Calculated properties

the aqueous Si(SiH3)2F-SiH3 + H3O⁺ reaction (acid hydrolysis of the Si–Si bond in a cluster model of silicon) (3 extra explicit H2O, [etchant] = 1 M, second alternative to the lowest path found, associative) was studied in ωB97M-V/SMD//B3LYP-D4 (remark: this method missed its lab check; probably too high, as the hydronium must stay beside the bond), where its activation free energy at 25 °C (largest rise from the reactants or any earlier minimum) equals 169.2 kJ/mol. the H3O⁺-assisted cleavage of the Si–N bond of Si(OH)3-NHSi(OH)3 (a Si3N4 model cluster) by H3PO4 in water (3 extra explicit H2O, [preassociated etchant] = 1 M, associative mechanism) was studied in ωB97M-V/SMD//B3LYP-D4 (remark: this method missed its lab check; ωB97M-V's Si-N barriers are far below those from measured etch rates), where its activation free energy at 25 °C (largest rise from the reactants or any earlier minimum) equals 52.0 kJ/mol and its common logarithm of the transition-state theory (TST) rate per bond per second with 1 molar pre-associated etchant at 25 °C equals 3.7. Si–O scission by 2 HF(aq) in the Si(OSiH3)(OH)2-OH cluster representing SiO2 (3 extra explicit H2O, [preassociated etchant] = 1 M, associative mechanism) was studied in PBE0-D3(BJ)/SMD//B3LYP-D4 (remark: this method missed its lab check), where its activation free energy at 25 °C (largest rise from the reactants or any earlier minimum) equals 60.9 kJ/mol and its common logarithm of the transition-state theory (TST) rate per bond per second with 1 molar pre-associated etchant at 25 °C equals 2.1. H3PO4 attack on a WO2(OH)-OWO2OH cluster representing WO3 with W–O bond rupture in aqueous medium (1 further explicit water, etchant at 1 mol/L, an alternative to the lowest path found, a path on which the metal first binds the new group) was studied in LC-ωPBE-D3(BJ)/SMD//B3LYP-D4 (remark: this method missed its lab check; the metal has fewer neighbors than in many solids, so may react far more easily than its film; the metal may hold too few waters; ωB97M-V's barriers on metals are below measured ones; forms with a further bridge, which can be much lower, were left out), where its activation free energy at 25 °C (largest rise from the reactants or any earlier minimum) equals 44.1 kJ/mol. Within ωB97M-V/C-PCM//B3LYP-D4, the aqueous cleavage of the Sc-O bond of ScCl2(H2O)-OSc(OH)2(H2O) (a cluster model of Sc2O3) by HCl (3 further explicit waters, etchant at 1 mol/L, its parts already together, an alternative to the lowest path found, a path on which the metal first binds the new group) (remark: this method missed its lab check; the metal has fewer neighbors than in many solids, so may react far more easily than its film; the metal may hold too few waters; ωB97M-V's barriers on metals are below measured ones; forms with a further bridge, which can be much lower, were left out) is found to have an activation free energy at 25 °C (largest rise from the reactants or any earlier minimum) of 71.3 kJ/mol. Within ωB97M-V/C-PCM//B3LYP-D4, the cleavage of the Si–Ge bond by aqueous F⁻ in the SiF3-Ge(SiH3)3 cluster model of SiGe (microsolvated by 3 extra waters, 1 mol/L etchant, associative route) (remark: this method missed its lab check; rough, as its top isn't a saddle; ωB97M-V's barriers for Ge and SiGe are far above those from measured etch rates) is found to have an activation free energy at 25 °C (largest rise from the reactants or any earlier minimum) of 36.2 kJ/mol and a base-10 logarithm of the per-bond Eyring rate in s⁻¹ at 25 °C and an etchant concentration of 1 mol L⁻¹ of 6.5. Within PBE0-D3(BJ)/SMD//B3LYP-D4, acidic Si–Ge hydrolysis (cluster: Si(GeH3)3-GeH3, model for: SiGe, etchant: aq. H3O⁺) (microsolvated by 3 additional H2O, c(etchant) = 1 mol/L, direct path without an adduct) (remark: this method missed its lab check; probably too high, as the hydronium must stay beside the bond; ωB97M-V's barriers for Ge and SiGe are far above those from measured etch rates) is found to have an activation free energy at 25 °C (largest rise from the reactants or any earlier minimum) of 193.8 kJ/mol and a base-10 logarithm of the per-bond Eyring rate in s⁻¹ at 25 °C and an etchant concentration of 1 mol L⁻¹ of -21.2. the GeH(SiH3)(OH)-SiH3 + OH⁻ + N(CH3)4⁺ reaction (aqueous, Ge-Si cleavage, SiGe cluster model) (3 more waters included explicitly, 1 mol dm⁻³ etchant with its components already associated, proceeds associatively, not by the lowest path found) was studied in PBE0-D3(BJ)/SMD//B3LYP-D4 (remark: this method missed its lab check; the vibrations don't confirm a saddle; ωB97M-V's barriers for Ge and SiGe are far above those from measured etch rates), where its activation free energy at 25 °C (largest rise from the reactants or any earlier minimum) equals 82.9 kJ/mol. Within LC-ωPBE-D3(BJ)/SMD//B3LYP-D4, the breaking of the silicon-silicon bond in Si(SiH3)F2-SiH3 (a molecular model of silicon) by the HF2⁻ ion in water (1 extra explicit H2O, etchant concentration 1 mol/L, stepwise via adduct) (remark: this method missed its lab check; with so few waters the barrier may be far off) is found to have an activation free energy at 25 °C (largest rise from the reactants or any earlier minimum) of 77.7 kJ/mol and a base-10 logarithm of the per-bond Eyring rate in s⁻¹ at 25 °C and an etchant concentration of 1 mol L⁻¹ of -0.8. the aqueous cleavage of the Hf-O bond of Hf(OH)3-OZr(OH)3 (a cluster model of doped or mixed HfO2) by acid hydrolysis with H3O⁺ (hydrolysis in 1 M etchant with 3 extra explicit solvent waters) was studied in ωB97M-V/SMD//B3LYP-D4 (remark: this method missed its lab check; a lower path may exist; the metal has fewer neighbors than in many solids, so may react far more easily than its film; the metal may hold too few waters; ωB97M-V's barriers on metals are below measured ones; forms with a further bridge, which can be much lower, were left out), where its activation free energy at 25 °C (largest rise from the reactants or any earlier minimum) equals 67.8 kJ/mol and its base-10 logarithm of the per-bond Eyring rate in s⁻¹ at 25 °C and an etchant concentration of 1 mol L⁻¹ equals 0.9. breaking of the germanium-oxygen (Ge-O) bond of the SiGe model cluster Ge(SiH3)3-OH by OH⁻ in water (microsolvated by 3 extra waters, 1 mol/L etchant, associative route) was studied in PBE0-D3(BJ)/SMD//B3LYP-D4 (remark: this method missed its lab check), where its activation free energy at 25 °C (largest rise from the reactants or any earlier minimum) equals 33.2 kJ/mol and its base-10 logarithm of the per-bond Eyring rate in s⁻¹ at 25 °C and an etchant concentration of 1 mol L⁻¹ equals 7.0. Within ωB97M-V/C-PCM//B3LYP-D4, the breaking of the silicon-silicon bond in SiH2(SiH3)-SiH3 (a molecular model of silicon) by the OH⁻ ion in water (no extra explicit waters, [etchant] = 1 mol/L, by an associative mechanism) (remark: this method missed its lab check; with so few waters the barrier may be far off) is found to have an activation free energy at 25 °C (largest rise from the reactants or any earlier minimum) of 22.6 kJ/mol and a base-10 logarithm of the per-bond Eyring rate in s⁻¹ at 25 °C and an etchant concentration of 1 mol L⁻¹ of 8.8.